Simulation summary

reaction Me-amd* → CH3NC(CH3)NCH2* + H* on Ru(10-15) precovered with 23.6 B per nm², 1.35 nm² cell, Me-amd: N,N'-dimethylacetamidinate by harmonic transition-state theory on r²SCAN+rVV10//rev-vdW-DF2 (remark: the same calculation in rev-vdW-DF2 missed its lab check on clean surfaces' barriers; the surface itself rearranges; the layer rearranges into a higher form than its reference, and a lower one may exist; the barrier may be far too high, as the path may not begin at the reactant's lowest pose; the search may have missed a lower arrangement of the layer; the barrier may be too low, as DFT didn't follow the whole path) => log10 of the forward rate constant in s⁻¹ (200 °C) -0.1, log10 of the forward rate constant in s⁻¹ (300 °C) 2.1, log10 of the forward rate constant in s⁻¹ (400 °C) 3.6
Ru1 Si1 (No. 221), [111] compression with full transverse and shear relaxation by r2SCAN meta-GGA (remark: past the first instability in r2SCAN) => transverse strain (perpendicular to the load and to [1-10], at 24% compressive strain) 9.2 %, transverse strain (perpendicular to the load and to [1-10], at 26% compressive strain) 10.4 %, transverse strain (perpendicular to the load and to [1-10], at 28% compressive strain) 11.7 %, transverse strain (perpendicular to the load and to [1-10], at 30% compressive strain) 13.2 %
β-Si₃N₄ (No. 176), O–Al defect pair (O_{N}–Al_{Si}), 3-fold Si-coordinated N site, mean distance 1.73 Å, total magnetic moment 0 μB for q = 0 and 1 μB for q = -1 by HSE06 hybrid DFT (remark: one charge is never the lowest (negative U); one vibration describes it poorly; from an extrapolated curve; such barriers missed their lab check, and real ones can be far lower) => classical capture barrier from the configuration-coordinate curves (electron capture at charge 0) 0.86 eV, Marcus capture barrier (electron capture at charge 0) 0.48 eV, Marcus capture barrier (hole capture at charge -1) 0.58 eV
wurtzite GaN, Be–Sc defect pair (Beᵢ–Sc_{Ga}), charge +2, Cs symmetry, local vibrational mode: the 5th highest of 7, in a phonon gap by r2SCAN meta-GGA (remark: its lab check passed, but had no case like this) => harmonic wavenumber 493 cm-1
α-cristobalite SiO2(101) with 4.9 single silanols per nm², reaction O-Sc(C5H5)2* + H2O → O-Sc(C5H5)(OH)* + CpH (co-reactant's ligand exchange; following O-H* + ScCp3 → O-Sc(C5H5)2* + CpH; the grafted Sc is bonded to one O and one OH of the surface), 1.63 nm² cell by HSE06-D3(BJ)//r²SCAN+rVV10 with a ωB97M-V cluster correction (remark: r2SCAN+rVV10 missed its lab check on barriers; the path ends above the lowest product, and the step's own rise may be far lower) => overall barrier (largest rise from any state to a later one, desorption included) 1.44 eV
W at the Σ11 (332)[11̄0] STGB of Cu (fcc), substitutional at Cu site, 0.83 solute atoms/nm² by LAK + Landauer transport (remark: the same calculation in r2SCAN missed its lab check on pure metals' clean boundaries; may not be converged) => specific resistance added to the clean boundary's 0.216 fΩ m², specific resistance 0.402 fΩ m², mean electron reflection probability 31.1 %, Landauer conductance per area 0.7718 ×10¹⁵ S/m²
a free-standing (011) film of 5 cation layers cut from polar orthorhombic (Pmn21) HfO2, indexed on a 3.4 × 5.1 × 3.8 Å cell, with 1 HF taken up on each face per 43 Å² cell, faces named by its polarization as cut by r²SCAN+rVV10 (remark: not checked against measurements; the film left that phase as it relaxed, and what it became depends on the search) => mean bond length of F bound to 1 cation (at the polarization's negative face) 1.93 Å, mean Bader charge of F bound to 1 cation (at the polarization's negative face) -0.71 e, mean bond length of O bound to 3 cations (at the polarization's negative face) 2.12 Å, mean Bader charge of O bound to 3 cations (at the polarization's negative face) -1.32 e, mean bond length of O bound to 4 cations (at the polarization's negative face) 2.18 Å, mean Bader charge of O bound to 4 cations (at the polarization's negative face) -1.35 e
SiCl₄* → SiCl₃* + Cl* on the Ni-terminated (100) surface of δ-Ni₂Si (b < a < c setting) with 3.8 SiCl/nm² preadsorbed, 1.05 nm² surface supercell by RPBE//rev-vdW-DF2 (remark: the saddle is mainly another motion than the bond's breaking; the reactant is unbound in this method, so this means little) => activation barrier from the adsorbed reactant 0.66 eV